Calculated properties

With G0W0 with spin-orbit coupling, we obtain for Hg$_{2}$Al$_{4}$GeSiAs$_{8}$ (C2, monoclinic) a calculated E$_{g}$ of 1.63 eV.

Calculations on Ba3NbVO7(O2) (P1) with r2SCAN yield a ΔE$_{f}$ of -2.88 eV/atom.

Calculations on FeCo$_{4}$ (I4/m, tetragonal) with r2SCAN yield a net magnetic moment μ of 2.10 μB/atom. In experiments on Fe0.2Co0.8 (alloy), the saturation moment per atom is 1.95 μB.

With r²SCANh, we obtain for Pb$_{2}$Zr$_{4}$N$_{3}$ (R$\bar{3}$m, rhombohedral) a calculated density of 8.55 g/cm³ and an energy relative to competing phases of 66 meV/atom.

Calculations on Li2MoO4 (I-42d) with HSE06 yield a calculated E$_{g}$ of 5.69 eV.

With r2SCAN, we obtain for Y$_{3}$Hf$_{2}$Ge$_{3}$ (P6$_{3}$/mcm, hexagonal) a net magnetic moment μ of 0.00 μB/atom.

Calculations on Ba$_{3}$CoO$_{5}$ (P4/ncc, tetragonal) with r²SCAN+rVV10 yield a ΔE$_{f}$ of -2.48 eV/atom.

Calculations on a neutral Te vacancy in Li2Sr3GeTe2 (P-3m1) (Te-rich) with r²SCAN+rVV10 yield a formation energy E$_{f}$ of 4.55 eV.

Calculations on Sr$_{6}$Mn$_{2}$TiGe$_{3}$O$_{18}$ (P4mm, tetragonal) with r2SCAN yield a maximum local magnetic moment of 2.42 Bohr magnetons, a magnetisation μ$_{0M}$ of 0.00 T and an energy of the lowest non-ferromagnetic order relative to the ferromagnetic state of -69 meV per magnetic atom.

With r²SCAN+rVV10, we obtain for Sr2PtO3 (Imm2) a calculated density of 7.68 g/cm³, an energy relative to competing phases of 23 meV/atom and a cohesive energy per atom of 5.41 eV/atom.

Calculations on ordered Sc$_{0.8}$In$_{0.2}$N (R$\bar{3}$m, rhombohedral) with HSE06 yield a calculated minimum direct band gap of 2.53 eV and a calculated E$_{g}$ (with SOC) of 1.47 eV.

Calculations on AgCu$_{15}$InB$_{15}$S$_{32}$ (P$\bar{4}$, tetragonal) with B3LYP yield a calculated E$_{g}$ of 3.46 eV.